Calculated properties

According to DFT (PBEsol), neutral $\mathrm{N_{In}}$ (site 1 of 6) in trigonal In$_{6}$NP$_{5}$ (P3m1, trigonal) (36-atom cell, chemical potentials of the pure elements) has a formation enthalpy of 3.7 eV. At the DFT (r2SCAN) level, a neutral O interstitial in CaRuO4 (I41) (24-atom cell, from the pure elements) shows a formation enthalpy of 0.8 eV. At the DFT (r2SCAN) level, neutral $\mathrm{V_{Hg}}$ (site 1 of 2) in rhombohedral Zn$_{5}$Hg$_{2}$Te$_{7}$ (R3m, rhombohedral) (42-atom cell, chemical potentials of the pure elements) shows a formation enthalpy of 1.3 eV. At the BEEF-vdW level, neutral $\mathrm{V_{In}}$ in tetragonal GaInTi$_{2}$ (P4/mmm, tetragonal) (32-atom cell, chemical potentials of the pure elements) (remark: doubtful: it includes the strain energy of another functional's geometry) shows a formation enthalpy of 1.6 eV. At the PBEsol+D3 level, neutral $\mathrm{V_{Cl}}$ in tetragonal InBa$_{3}$Se$_{4}$Cl (I4/mcm, tetragonal) (36-atom cell, chemical potentials of the pure elements) (remark: doubtful: it includes the strain energy of another functional's geometry) shows a formation enthalpy of 4.6 eV. According to SCAN+rVV10, a neutral N vacancy (site 7 of 8) in In6GaAlN8 (Pm) (32-atom cell, from the pure elements) (remark: doubtful: it includes the strain energy of another functional's geometry) has a formation enthalpy of 3.3 eV. According to hybrid DFT (HSE06), neutral $\mathrm{S_{Te}}$ (site 1 of 2) in monoclinic Ga$_{2}$Ag$_{2}$STe$_{3}$ (C2, monoclinic) (32-atom cell, chemical potentials of the pure elements) (remark: doubtful: it includes the strain energy of another functional's geometry) has a formation enthalpy of -0.2 eV. According to PET-OMAD-S (machine-learned potential), neutral $\mathrm{Ba_{i}}$ in tetragonal BaAu$_{2}$GeSn (P4/nmm, tetragonal) (30-atom cell, chemical potentials of the pure elements) has a formation enthalpy of 2.3 eV. According to r²SCAN+SOC, a neutral Au vacancy (next to 3 In and 6 Sc) in ScAuIn (P-62m) (27-atom cell, from the pure elements) (remark: doubtful: it includes the strain energy of another functional's geometry) has a formation enthalpy of 2.4 eV. At the hybrid DFT (HSE06) level, neutral $\mathrm{V_{Ge}}$ (5-fold site) in tetragonal CuPt$_{4}$Ca$_{2}$Ge$_{3}$ (P-4m2, tetragonal) (30-atom cell, chemical potentials of the pure elements) (remark: doubtful: it includes the strain energy of another functional's geometry) shows a formation enthalpy of 1.9 eV. According to DFT (PBEsol), a neutral Pd vacancy (site 3 of 5) in MgSc3Pd12 (P4/mmm) (32-atom cell, from the pure elements) has a formation enthalpy of 1.9 eV. At the MACE-MPA-0 (machine-learned potential) level, neutral $\mathrm{N_{i}}$ in monoclinic Ti$_{5}$O (C2/c, monoclinic) (36-site supercell, μ_Ti at the Ti-rich limit) shows a formation enthalpy of -3.8 eV. At the MACE-MPA-0 (machine-learned potential) level, neutral $\mathrm{Cu_{i}}$ in rhombohedral Cr$_{2}$MnGeS$_{6}$ (R3, rhombohedral) (30-atom cell, chemical potentials of the pure elements) shows a formation enthalpy of 0.4 eV. According to SevenNet-l3i5 (machine-learned potential), neutral $\mathrm{Ti_{i}}$ in tetragonal Ti$_{4}$MgO$_{8}$ (I-4m2, tetragonal) (26-atom cell, chemical potentials of the pure elements) has a formation enthalpy of -1.1 eV. According to r²SCAN+rVV10, neutral $\mathrm{V_{In}}$ in cubic In$_{2}$Y$_{6}$CO (Fm-3m, cubic) (30-atom cell, chemical potentials of the pure elements) has a formation enthalpy of 4.9 eV. According to DFT (r2SCAN), neutral $\mathrm{Sb_{Ga}}$ in trigonal Al$_{3}$GaSb$_{4}$ (P3m1, trigonal) (32-atom cell, chemical potentials of the pure elements) has a formation enthalpy of 1.8 eV.